Computed values

polar orthorhombic (Pca21) HfO2 with Ca on 3.12% of the cation sites and compensating vacancies on 1.56% of the O sites, (111) epitaxial film, 0% biaxial strain, alloy modeled by one Hf31CaO63 SQS; r2SCAN+rVV10 (remark: not checked against measurements); lattice constant a: 5.235 Å; lattice constant b: 5.025 Å; lattice constant c: 5.063 Å
AlN with 8.33% cation-site B doping in the layered-hexagonal (h-BN-type) phase, layers held planar, pinned to the wurtzite polymorph's (0001) surface mesh, biaxial in-plane strain of -2%, cation disorder from a single Al44B4N48 SQS; r2SCAN+rVV10 (remark: not checked against measurements); lattice constant a: 3.000 Å; lattice constant c: 4.790 Å
rutile TiO2 with 1 Y_Ti and 1 H_i per 16-f.u. cell, lowest-energy arrangement identified, zero stress, space group P1, ideal rutile cell setting with a ≤ b; DFT-LDA (remark: not checked against measurements; the rutile cell can't hold a distortion that may lower it); lattice constant a: 4.534 Å; lattice constant b: 4.632 Å; lattice constant c: 2.959 Å; volume per formula unit: 31.07 Å³; largest deviation of a cell angle from 90°: 0.8 degrees
perovskite CaTiO3 with 1 Y for Ti and 1 Nb for Ti in 8 formula units, lowest arrangement found, stress-free, space group P1, pseudocubic axes a ≤ b ≤ c; DFT-LDA (remark: not checked against measurements); lattice constant a: 3.818 Å; lattice constant b: 3.820 Å; lattice constant c: 3.834 Å; volume per formula unit: 55.89 Å³; mean bond angle at the anions that join octahedra: 149.7 degrees; largest deviation of a cell angle from 90°: 1.6 degrees
wurtzite ZnO containing 8.33 at.% beryllium relative to total cations, (0001) epitaxial film, -3% biaxial strain, alloy modeled by one Zn44Be4O48 SQS; r2SCAN+rVV10 (remark: not checked against measurements); lattice constant a: 3.083 Å; lattice constant c: 5.272 Å
Os in P63/mmc; RPBE; lattice constant a: 2.7639 Å; lattice constant c: 4.3605 Å; vs experiment: a = 2.74, c = 4.32 Å (hcp, 298 K)
BaNi12B6 in R-3m; r2SCAN meta-GGA; lattice constant a (hexagonal axes): 9.625 Å; lattice constant c (hexagonal axes): 7.387 Å
wurtzite GaN with Be on 8.33% of the cation sites and Ge on 8.33% of the cation sites, stress-free, one quasi-random Ga40Be4Ge4N48 cell; r2SCAN+rVV10 (remark: not checked against measurements); lattice constant a: 3.146 Å; lattice constant c: 5.124 Å
wurtzite-structure AlN containing 4.17 at.% zinc and 2.08 at.% vanadium relative to total cations, fully relaxed Al45Zn2VN48 supercell, one special quasi-random structure; DFT (PBEsol) (remark: not checked against measurements); lattice constant a: 3.121 Å; lattice constant c: 4.993 Å
layered hexagonal Al0.75Sc0.25N (layers constrained to be planar) doped with 6.25% Ca on the cation sublattice and charge-compensated by 2.08% vacancies on the N sublattice, fully relaxed Al33Sc12Ca3N47 supercell, one special quasi-random structure; DFT (PBEsol) (remark: not checked against measurements); lattice constant a: 3.447 Å; lattice constant c: 4.289 Å
anatase TiO2 with 2 Ga for Ti and 2 Cl for O in 8 formula units, lowest arrangement found, stress-free, space group P21, the ideal anatase cell's axes a ≤ b; DFT (PBEsol) (remark: not checked against measurements; the anatase cell is probably only metastable); lattice constant a: 3.808 Å; lattice constant b: 3.808 Å; lattice constant c: 10.529 Å; volume per formula unit: 38.06 Å³; largest deviation of a cell angle from 90°: 3.1 degrees
wurtzite AlN with B on 12.5% of the cation sites and Y on 12.5% of the cation sites, stress-free, one quasi-random Al36B6Y6N48 cell; r2SCAN+rVV10 (remark: not checked against measurements); lattice constant a: 3.163 Å; lattice constant c: 4.990 Å
wurtzite GaN with Sc on 33.3% of the cation sites, (0001) film at -2% biaxial strain, one quasi-random Ga32Sc16N48 cell; r2SCAN meta-GGA (remark: not checked against measurements); lattice constant a: 3.238 Å; lattice constant c: 5.310 Å
polar orthorhombic (Pca21) Hf0.5Zr0.5O2 with La on 6.25% of the cation sites and Ta on 6.25% of the cation sites, fully relaxed Hf14Zr14La2Ta2O64 supercell, one special quasi-random structure; DFT (PBEsol) (remark: not checked against measurements); lattice constant a: 5.263 Å; lattice constant b: 5.072 Å; lattice constant c: 5.090 Å
polar orthorhombic (Pca21) Hf0.75Zr0.25O2 with Sr on 6.25% of the cation sites and compensating vacancies on 3.12% of the O sites, fully relaxed Hf23Zr7Sr2O62 supercell, one special quasi-random structure; DFT (PBEsol) (remark: not checked against measurements); lattice constant a: 5.260 Å; lattice constant b: 5.031 Å; lattice constant c: 5.099 Å
germanium-doped wurtzite Al0.75Sc0.25N (6.25% of the cation sites) with 2.08% compensating cation vacancies, fully relaxed Al32Sc12Ge3N48 supercell, one special quasi-random structure; DFT (PBEsol) (remark: not checked against measurements); lattice constant a: 3.230 Å; lattice constant c: 5.010 Å